lead titanium oxide (Pb15TiO17) (Pmm2); r2SCAN+rVV10; mean phonon frequency (Pb): 93 cm-1; mean phonon frequency (Ti): 336 cm-1; mean phonon frequency (O): 356 cm-1
IrSbS4 (C2/m); r2SCAN+rVV10; mean phonon frequency (Ir): 157 cm-1; mean phonon frequency (Sb): 155 cm-1; mean phonon frequency (S): 285 cm-1
Ca2TeO5 (C2/c); DFT (r2SCAN); mean phonon frequency (Ca): 216 cm-1; mean phonon frequency (Te): 256 cm-1; mean phonon frequency (O): 443 cm-1
Ba2Mn(BO3)2 (R-3m); r2SCAN+U; mean phonon frequency (Ba): 104 cm-1; mean phonon frequency (Mn): 189 cm-1; mean phonon frequency (B): 881 cm-1; mean phonon frequency (O): 441 cm-1
Mg2AlO2(BO3) (Pbam); DFT (r2SCAN); mean phonon frequency (Mg): 362 cm-1; mean phonon frequency (Al): 400 cm-1; mean phonon frequency (B): 920 cm-1; mean phonon frequency (O): 526 cm-1
TlHPO3 (P21/c); DFT (r2SCAN); mean phonon frequency (Tl): 43 cm-1; mean phonon frequency (H): 1563 cm-1; mean phonon frequency (P): 578 cm-1; mean phonon frequency (O): 456 cm-1
copper indium hafnium sulfide (CuInHfS4) (Imma); DFT (r2SCAN); mean phonon frequency (Cu): 113 cm-1; mean phonon frequency (In): 115 cm-1; mean phonon frequency (Hf): 101 cm-1; mean phonon frequency (S): 254 cm-1
Na2SrP4O12 (P4/nbm); DFT (r2SCAN); mean phonon frequency (Na): 177 cm-1; mean phonon frequency (Sr): 144 cm-1; mean phonon frequency (P): 634 cm-1; mean phonon frequency (O): 526 cm-1
potassium lithium vanadium oxide (K2LiVO4) (C2/m); DFT (r2SCAN); mean phonon frequency (K): 126 cm-1; mean phonon frequency (Li): 419 cm-1; mean phonon frequency (V): 423 cm-1; mean phonon frequency (O): 399 cm-1
Li4SnS4 (Pnma); DFT (r2SCAN); mean phonon frequency (Li): 287 cm-1; mean phonon frequency (Sn): 148 cm-1; mean phonon frequency (S): 219 cm-1
Gd5In3O (I4/mcm); DFT (r2SCAN); mean phonon frequency (Gd): 90 cm-1; mean phonon frequency (In): 99 cm-1; mean phonon frequency (O): 353 cm-1
Cu2HgIn2S5 (Cm); DFT (r2SCAN); mean phonon frequency (Cu): 108 cm-1; mean phonon frequency (Hg): 56 cm-1; mean phonon frequency (In): 122 cm-1; mean phonon frequency (S): 255 cm-1